Compound  Symmetry  System  Functional  Remark  Result  lab value
orthorhombic MnNiGe  Pnma, orthorhombic  -  N12  -  calculated E_g 0.0 eV  -
K2NaNbSe4  I-42m  (100) surface, 12.0 Å film  GGA-PBEsol  -  conduction band minimum below the vacuum level 4.0 eV  -
chalcopyrite zinc silicon arsenide  I-42d, tetragonal  Mn_Zn center, sublattice concentration 1/10  HSE06  -  calculated largest spacing between adjacent energy levels near the Fermi level 1.671 eV; calculated E_gap (HOMO-LUMO) 1.671 eV; total spin magnetic moment of the cell 5 μB; highest spin moment of any atom 4.451 μB  undoped ZnSiAs2 (chalcopyrite, I-42d): band gap 1.7 eV (298 K)
SrAuP  Pmmm, orthorhombic  Te_P center, 25% Te doping  r²SCAN  -  cell parameter a 4.425 Å; lattice parameter b 4.383 Å; c-axis length 7.694 Å; average bond length at the dopant site (3 nearest neighbors) 2.789 Å; relative change in volume per atom 6.742 %  -
TaCo₂  Fd-3m, cubic  In_Co center, sublattice concentration 1/16  HSE06  doubtful  total spin magnetic moment of the cell 34.44 μB  -
CaBi₂O₄  R-3m, rhombohedral  -  LDA (VWN)  -  calculated E_g 2.3 eV  -
BaSn2Ge2  I4/mmm  -  r²SCAN  -  cell parameter a 5.005 Å; c-axis length 11.43 Å  -
ordered Cd₀.₂₅Hg₀.₇₅S₀.₅Te₀.₅(11-20) slab  R3m, rhombohedral  8.7 Å thick  HISS  -  conduction band minimum below the vacuum level 4.1 eV  -
ScZrTaO6  P42nm  -  TM  -  directional harmonic mean hole mass ⟨1/m_h*⟩⁻¹ 2.052 m0  -
Pd₅CuIn₂  Pbam, orthorhombic  Pt_Cu center, sublattice concentration 1/4  GGA-PBEsol  -  density of states within about 0.4 eV of the Fermi energy 0.576 states/eV per atom  -
HfTi3Zn8  P3m1  neutral Ti vacancy (next to 3 Hf, 1 Ti and 12 Zn), 36-atom cell, from the pure elements  vdW-DF2  doubtful: it includes the strain energy of another functional's geometry  ΔE_f 1.0 eV  -
Mg₃Ni₈Sn  Cm, monoclinic  V_Mg⁰ center (next to 4 Mg and 12 Ni), periodic cell with 36 atoms  GGA-PBEsol  -  density of states within about 0.4 eV of the Fermi energy 0.991 states/eV per atom  -
Co₃AgPd₂Sb₆  R-3, rhombohedral  -  PBEsol+DMFT  -  largest lasting magnetic moment of any d shell in the paramagnetic regime 0.233 μB; max. d-shell μ_inst 1.355 μB; quasi-particle mass in units of the bare band mass 1.292  -
SrPd2Bi2  P-1  neutral Sr vacancy, 30-atom cell  HSE06  -  density of states within about 0.4 eV of the Fermi energy 0.403 states/eV per atom  -
cubic barium disilicide  -  Re_Si center, sublattice concentration 1/16  r²SCAN  -  cell parameter a 6.744 Å; average bond length at the dopant site (3 nearest neighbors) 2.386 Å; relative change in volume per atom 0.347 %  -
Au₄Ag  I4/mmm, tetragonal  V_Au⁰ center (next to 12 Au), 25-atom simulation cell, Ag-rich chemical potentials  OFR2  doubtful: it includes the strain energy of another functional's geometry  ΔE_f 0.6 eV  -
Ir₈Cu  I4/mmm, tetragonal  -  HSE06  doubtful: it includes the strain energy of another functional's geometry  formation energy from the elements 0.1 eV per atom  -
RhCuAl₂  Fm-3m, cubic  V_Rh⁰ center, periodic cell with 32 atoms  HSE06  -  density of states within about 0.4 eV of the Fermi energy 0.314 states/eV per atom  -
Au3Ag2In2  P-1  (001) surface, 6.6 Å film  r²SCAN  -  mean nearest-neighbour distance 2.829 Å; film thickness measured between the outermost atomic centers 5.289 Å; shortest interatomic contact 2.820 Å  -
MoPd₅  -  (10-10) thin film, ~8 Å thick ({11-20} of the parent hexagonal lattice)  HSE06  -  WF 4.7 eV  -
VMo₆(0001) slab  R-3m, rhombohedral  18.8 Å thick  HISS  -  calculated E_g 0.0 eV  -
ZrPdSi  P31m  Al substituting for Si (next to 6 Pd and 3 Zr), 1 in 9  r²SCAN  -  substitution energy E_sub 0.5 eV  -
V₅MnFe₄  P4/mmm, tetragonal  -  r²SCAN  doubtful  bulk modulus B_0 112 GPa  -
wolframite-type scandium niobate(110) slab  -  11.0 Å thick  LDA  doubtful: it includes the strain energy of another functional's geometry  surface formation energy 1.7 J/m^2  -
V3W3Ge2  R32  -  r²SCAN  -  formation energy from the elements -0.2 eV per atom  -
IrNiSn₄(101) slab  P4/mmm, tetragonal  7.2 Å thick  r²SCAN  -  surface formation energy 0.7 J/m^2  -
RuPdP  F-43m  Pt substituting for Pd, 1 in 8  GGA-PBEsol  -  density of states within about 0.4 eV of the Fermi energy 0.432 states/eV per atom  -
CoNbGe₂  P4/nmm, tetragonal  -  MACE-MPA-0 (machine-learned potential)  -  volume per atom 15 Å³ per atom  -
LaAg3Al2  P6/mmm  Au substituting for Ag, 5.56% Au  HSE12s  -  density of states within about 0.4 eV of the Fermi energy 0.483 states/eV per atom  -
YGaAl₆N₈  P-42m, tetragonal  -  r²SCAN  -  cell parameter a 4.504 Å; c-axis length 8.981 Å  -
HfTiMoNi  P4mm, tetragonal  V_Hf⁰ center, periodic cell with 32 atoms  r²SCAN  -  density of states within about 0.4 eV of the Fermi energy 0.878 states/eV per atom  -
Co3Ni  Pm-3m  (111) surface, 4.0 Å film  GGA-PBEsol  doubtful  magnetization M 1.4 Bohr magnetons per atom  -